First-principles data

Formula & Case & Functional & Remark & Energy difference between interstitial F and the most stable state of F there [eV] \\
\hline
F transport along the coincidence interface of Rh(111) with β-Si$_{3}$N$_{4}$(0001) & matched at 25:3 surface cells, rotated by 30°, Si3N4 strained by 2% and 2% & r2SCAN meta-GGA & this method missed its lab check; an idealized interface; metastable, as the host can rebuild around the defect & 0.42 \\